crystal	symmetry	system	functional	remark	result
CuAl2	I4/mcm	Cl trapped at a vacancy of Cu, Cl next to 4 Al and 2 Cu, one Al atom moved from its own site to a site of Cu, including the vacancy's formation, Cl taken from HCl with release of H2, removed Cu referred to the pure element	r2SCAN+rVV10 on rescaled r2SCAN geometries	not checked against measurements	dissolution energy neglecting zero-point vibrations 2.51 eV; dissolution energy with r2SCAN zero-point correction 2.50 eV
pristine Ru(0001)	-	ordered monolayer of the sulfonic acid C18H38O3S (R-SO3H → RSO3* + ½ H2, R = octadecyl), 3.17 molecules/nm², 1 per cell	optB88-vdW on rev-vdW-DF2 geometries	this kind of calculation missed its lab check; such changes were mostly too negative; noisy by about 0.05 eV	coating-induced work function change -2.44 eV
gaseous SiCpF	-	name: (cyclopentadienyl)fluorosilicon	ωB97M-V//ωB97X-D3(BJ)	-	energy change of the cation on relaxation from the neutral geometry -0.83 eV
the aqueous cleavage of the Si-C bond of Si(OH)3-C≡CH (a cluster model of a low-k film, as made or after a plasma) by water	-	3 further explicit waters, in pure water, associative path	ωB97M-V/SMD//B3LYP-D4	this method missed its lab check	gas-phase electronic term ΔE‡_gas of the Gibbs energy of activation at 25 °C 54.2 kJ mol⁻¹; implicit-solvent correction to the activation free energy at 25 °C -9.2 kJ mol⁻¹; zero-point energy contribution to the Gibbs free energy of activation at 25 °C 9.9 kJ mol⁻¹; thermal enthalpy component of the free energy barrier at 25 °C -4.1 kJ mol⁻¹; entropy term (-TΔS) of the free energy barrier at 25 °C 51.2 kJ mol⁻¹
wz-GaN with a cation-site Sc concentration of 50%	-	(0001) film, in-plane biaxial strain 0%, a single quasi-random Ga24Sc24N48 configuration	r2SCAN	not checked against measurements	static dielectric constant perpendicular to c at fixed strain 11.15; ε33^S (static) 15.33
free-standing ZrO2 slab (parent phase: polar orthorhombic Pca21, orientation: (100), cation layers: 6)	-	polar axis [001], H2O-covered surfaces (1 H2O/26 Å² each)	r2SCAN+rVV10	not checked against measurements	total energy referenced to the bulk monoclinic (P21/c) crystal and isolated H2O molecules at T = 0 K 174.4 meV per cation; E(parent bulk) − E(monoclinic P21/c bulk) 34.8 meV per cation
dried amorphous SiO2, with strained, exposed Si and 1.4 free OH per nm²	-	reaction O-H* + Ru(tmm)(CO)3 → O-Ru(CO)3(tmm·H)* (Ru(tmm)(CO)3 = tricarbonyl(trimethylenemethane)ruthenium), 1.45 nm² cell	rev-vdW-DF2//r2SCAN+rVV10	r2SCAN+rVV10 missed its lab check on barriers; a lower path may exist; one patch of a glass that a learned potential made; the saddle covers only part of the step; the saddle may be that of another motion; the slab has a lower form	activation barrier relative to the adsorbed state 0.83 eV; ETS − E(separated reactants) 0.28 eV
amorphous InGaZnO4	-	In atom (neighbours O at 2.04, 2.12, 2.12, 2.14 and 2.29 Å; nearest metal Zn at 2.97 Å; 4.86 Å from the defect) at an O vacancy (charge +1; the missing O was bonded to 3 In and 1 Ga; nearest metals In at 2.1 Å, In at 2.3 Å, Ga at 2.3 Å, In at 2.5 Å and Ga at 3.4 Å)	r2SCAN	not checked against measurements; a learned potential made the glass; it may ionize in a larger cell; this method's Ga and In couplings were 30 to 70% too small in two measured radicals; the isotropic part lacks core polarization; this form is never the stable one in HSE06	¹¹⁵In hyperfine tensor average (Axx + Ayy + Azz)/3 225 MHz; ¹¹⁵In HFCC (smallest-magnitude principal component) 224 MHz; ¹¹⁵In hyperfine coupling tensor principal component (intermediate in magnitude) 224 MHz; ¹¹⁵In A-tensor principal value (largest by absolute value) 228 MHz
180° DW on (10-10) in wurtzite-type Zn0.583Mg0.417O	-	zigzag IDB* wall, 1 random configuration, cell size 216 sites	LDA on r2SCAN+rVV10 geometries	not checked against measurements	γDW 172 mJ/m²; mean energy barrier for one-step propagation of a planar domain wall 221 mJ/m²
gas-phase dissociation HfCl3(OiPr)⁻ → HfCl2(OiPr) + Cl⁻	-	-	ωB97M-V//ωB97X-D3(BJ)	not checked against measurements	ΔE_diss(0 K) 2.35 eV
anatase-structured TiO2	-	(001) film strained 50% of the way to the lattice of SrVO3, space group I41/amd, the ideal anatase cell's axes a ≤ b	LDA	the same calculation in PBEsol on the r2SCAN+rVV10 structure missed its lab check	a-axis high-frequency permittivity ε∞ 6.91; ε^∞_bb 6.91; high-frequency dielectric constant along c 6.32
free-standing Hf0.5Zr0.5O2 slab (parent phase: polar orthorhombic Pca21, orientation: (111), cation layers: 5)	-	P ∥ c, alternating Hf/Zr planes, 1 HF(ads)/45 Å² on each face	PBEsol on r2SCAN+rVV10 geometries	not checked against measurements	E(parent bulk) − E(monoclinic P21/c bulk) 55.2 meV per cation